| formula | symmetry | system | method | remark | result |
|---|---|---|---|---|---|
| SiO2 on Si0.5Ge0.5(001) strained to Si | - | O atom (bonded to 2 Si at 1.61 to 1.62 Å with an angle of 157°; 4.7 Å into the amorphous SiO2 from the interface) in a stack | HSE06 ΔSCF | atoms' shifts narrowly missed their lab check; one small model of the interface; the alloy is an ordered stand-in | O 1s binding energy shift relative to the average inside the amorphous SiO2 0.15 eV |
| silicon-rich a-SiN:H ([H] = 13 at.%, cell composition Si52N56H16) | - | reaction Si-Si + H2O → Si-OH + H-Si of one molecule with one Si-Si bond, selected typical bond: 2.34 Å, target Si coordination: 3 N and 1 Si, leaving Si coordination: 2 N and 2 Si, angles to the bond at the leaving atom: 98°, 118°, 121° | r2SCAN+rVV10 | this method missed its lab check on reaction energies; the glass is a bond-switching model | overall reaction energy from the free gas molecule and guest-free glass to the product (negative if downhill) 0.17 eV |
| gaseous c-C5H10 | - | name: cyclopentane | ωB97M-V//ωB97X-D3(BJ) | - | vertical ionization potential 11.11 eV; adiabatic ionisation potential (AIP) 10.10 eV |
| an O vacancy in amorphous InGaZnO4 of low density (5.24 g/cm³) | - | 168-atom sample no. 6, Fermi level at the conduction band minimum, against ½O2 | HSE06 | a learned potential made the glass; not checked against measurements; corrected for the glass's own relaxation | formation energy at the most stable site in charge state +2 2.71 eV |
| the (112) twin boundary in β-Ga2O3 | - | - | HSE06 | not checked against measurements | γ_GB 1.337 J m-2 |
| gaseous CH3CH2SCH2 | - | - | ωB97M-V//ωB97X-D3(BJ) | not checked against measurements | adiabatic EA 0.57 eV |
| amorphous HfO2 with 6.7 OH per nm² | - | reaction Ru(tmm)(CO)3 → Ru(tmm)(CO)2* + CO (Ru(tmm)(CO)3 = tricarbonyl(trimethylenemethane)ruthenium) at a full inhibitor layer of trimethoxy(propyl)silane (bound by Si(nPr)(OMe)3 + H* → SiC5H13O2* + CH4O; 2.5 per nm²), less one molecule per cell,, 1.19 nm² cell | r2SCAN+rVV10 | one patch of a glass that a learned potential made | Bader charge of the reacting O atom at the transition state -1.29 e; Bader charge of the reacting Ru atom at the transition state 0.87 e; Bader charge of the reacting C atom at the transition state 1.19 e |
| regular Si-Si bond with added H near the interface of nitrided SiO2 on Si(001) | - | 1.2 angstroms inside the silicon from interface 1 | HISS | one site in one model; shallow levels aren't counted; the defect moves or rebonds away from this site | stable charge state q for E_F = E_V (Si) 1 e; equilibrium charge state at E_F = E_C in Si -1 e |
| silicon | Fd-3m, No. 227 | Ru interstitial at the Lomer dislocation, Burgers vector 1/2⟨110⟩, line along ⟨110⟩, glide plane (001), core structure: 5/7 ring, one defect per 15.4 Å of line | r²SCAN | the crystal between the cell's cores is strongly sheared | Ru nearest-neighbour distance at the dislocation core (q = 0) 2.28 Å; q_Löwdin(Ru) at the dislocation core, defect charge q = 0 0.13 e; separation between the most favourable binding site and the centre of the dislocation core in charge state 0 4.3 Å; percentage excess in Voronoi volume, in the pristine core, at its preferred site in charge state 0 -3.1 % |
| MoO2(NH3)Cl* → MoO2(NH3)* + Cl* on the Mo/N-terminated β-Mo2N(001) surface | - | - | harmonic transition-state theory on r2SCAN+rVV10//rev-vdW-DF2 | the same calculation in rev-vdW-DF2 missed its lab check on barriers; the barrier may be too low, as DFT didn't follow the whole path | log10(k_1/s⁻¹), forward step, T = 200 °C 7.6; log10(k_1/s⁻¹), forward step, T = 300 °C 8.5; log10(k_1/s⁻¹), forward step, T = 400 °C 9.1; common logarithm of the rate constant of the back reaction in s⁻¹ per site, at 300 °C and unit coverages 4.6 |
| gaseous Se(OEt) | - | name: ethoxoselenium | ωB97M-V//ωB97X-D3(BJ) | - | ΔE for cation relaxation from the neutral equilibrium structure -0.21 eV; anion relaxation energy (E_relaxed − E_neutral geometry) -0.23 eV |
| PF adsorbed on Ru/Si-terminated CsCl-type RuSi(110) | - | - | rev-vdW-DF2 | - | smallest bond length between P of the adsorbate and Si of the surface 2.24 Å; smallest bond length between P of the adsorbate and Ru of the surface 2.28 Å; F-P bond length of the adsorbed species 1.61 Å |
| wurtzite gallium(III) nitride | - | Pb incorporated on the Ga sublattice, ground-state configuration in each charge state | HSE06 | not checked against measurements | relaxation volume of the defect with charge -1, electron chemical potential at the VBM 16.5 Å^3; relaxation volume at charge -1, Fermi level at the bottom of the conduction band 10.4 Å^3; formation energy shift per percent of tensile biaxial (001) strain, q = -1, at E_F = E_V -269 meV/%; strain derivative of the defect formation energy under uniaxial tension along [100], charge state -1, Fermi level at the VBM -91 meV/% |
| a shorted capacitor of polar (Pca21) Hf0.5Zr0.5O2 (111) between Mo(111) electrodes | - | 6 cation planes thick, ordered alloy, bcc Mo strained to fit the film, abrupt single-domain model, polarization counted from cubic fluorite, at the interface that the polarization points away from | r2SCAN+rVV10 | not checked against measurements; the electrode is strained by up to 7.2% | interfacial separation (outermost film cations to first electrode plane) 2.52 Å; first-layer buckling of the electrode 0.13 Å; electrode Bader charge (half nearest the interface) 2.55 e/nm²; Bader atomic charge averaged over the film's outermost O atoms -1.30 e; maximum protrusion of film oxygen beyond the film's outermost cations 1.26 Å |
| otherwise H-saturated Ge(110) surface | - | band of the Ge-H stretch of GeH bonded to three Ge (one mode per cell) at the reacting site before the step SiH2Cl2(g) → SiHCl2* + H* (at two bonded surface atoms (bare Ge and bare Ge)), supercell cross-section 1.4 nm² | r2SCAN+rVV10 | not checked against measurements; this method's intensities are noisy on Si and Ge, and weak ones by twofold or more | absolute IR intensity A per cell (E-field perpendicular to the surface) 12 km/mol |
| amorphous WO3 with 4.1 OH per nm² (a model of tungsten's native oxide) | - | inhibitor layer of (dimethylamino)trimethylsilane (bound by SiMe3(NMe2) + H* → SiC3H9* + C2H7N), 1.46 nm² cell, 0.7 molecules per nm² | r2SCAN+rVV10 | one patch of a glass that a learned potential made; sensitive to the site | fractional surface coverage by the molecules' van der Waals spheres 0.22; widest opening diameter 8.3 Å; average adsorbate height above the surface (to the top atom of each molecule) 3.4 Å |
| gas-phase ion-pair formation e⁻ + HfCpF → HfCp⁺ + F⁻ + e⁻ | - | - | CCSD(T)//ωB97X-D3(BJ) | not checked against measurements; a ground state's spin is unsure | thermodynamic threshold energy at 0 K 9.61 eV |
| gaseous ZrCpF2⁻ | - | singlet, anion of: (cyclopentadienyl)difluorozirconium | ωB97X-D3(BJ) | - | ZPVE 2.347 eV |
| protonolysis reaction WCl6(g) + HCOOH(g) → W(HCOO)Cl5(g) + HCl(g) | - | - | transition-state theory with Eckart tunneling on r2SCAN-D4//ωB97X-D3(BJ) | the same calculation in ωB97M-V missed its lab check on rates; part of the path wasn't followed, so the barrier may be higher | log10 rate constant (cm3 molecule-1 s-1, 100 °C, high-P limit) -27.2; log10 rate constant (cm3 molecule-1 s-1, 200 °C, high-P limit) -24.4; log10 rate constant (cm3 molecule-1 s-1, 300 °C, high-P limit) -22.6; log10 rate constant (cm3 molecule-1 s-1, 400 °C, high-P limit) -21.3 |
| isolated neutral Mn–Hg atom pair | - | lowest-energy electronic solution found, interaction potential in units of the bare nucleus–nucleus Coulomb energy | scalar-relativistic r2SCAN | not checked against measurements | screening function at an interatomic distance of 1.3 Å 0.00228; screening function at an interatomic distance of 1.4 Å 0.00167; screening function at an interatomic distance of 1.5 Å 0.00123; screening function at an interatomic distance of 1.6 Å 0.000879; screening function at an interatomic distance of 1.8 Å 0.000439; screening function at an interatomic distance of 2 Å 0.000215 |
| Ir(111) with 1.0×10¹⁴ O/cm² on its terrace | - | etch step *Ir + *O → IrO(g) (the Ir is an adatom, and takes O from the terrace), 1.02 nm^2 surface supercell | transition-state theory on RPBE//r2SCAN+rVV10 | not checked against measurements; a higher saddle may lie on the way; its electronic state is in doubt; the products lie above the transition state | log10(k/s⁻¹) for barrier crossing at 25 °C 3.7; log10(k/s⁻¹) for barrier crossing at 250 °C 7.7; log10(k/s⁻¹) for barrier crossing at 600 °C 9.8 |
| alpha-stannous oxide | - | interstitial Ar atom | DD-RSH-CAM | a lower state may be missing; this method missed its lab check | only stable charge state 0.00 e |
| a-Al2O3 (7.2 OH/nm²) | - | reaction O-[C4H12NSi]* + Mo(NtBu)2(NMe2)2 → O-Mo(NtBu)2(NMe2)* + [C4H12NSi]NMe2 (Mo(NtBu)2(NMe2)2 = bis(tert-butylimido)bis(dimethylamido)molybdenum) at a full inhibitor layer of bis(dimethylamino)dimethylsilane (bound by SiMe2(NMe2)2 + H* → SiC4H12N* + C2H7N; 1.8 per nm²), less one molecule per cell,, 1.11 nm² periodic slab, gas held at 10 Pa | transition-state theory on HSE06-D3(BJ)//r2SCAN+rVV10 | not checked against measurements; an unconfirmed saddle; crowded by its periodic images; one patch of a glass that a learned potential made; other bonds change too; the slab has a lower form; with estimated vibrations | log10(k/s⁻¹) from the adsorbed state at 250 °C -9.0 |
| 2×2 Al-adatom reconstruction of clean AlN(0001) | - | reaction H2O(g) → OH* + H* (dissociative adsorption; OH goes to the Al rest atom and H to the Al adatom) at an adatom and the nearest rest atom (bare Al and bare Al), slab area 1.00 nm² per cell | r2SCAN+rVV10 | not checked against measurements | binding energy of the reactant to the surface (negative if bound) -1.87 eV; ΔE from reactants at infinite separation to product -2.76 eV |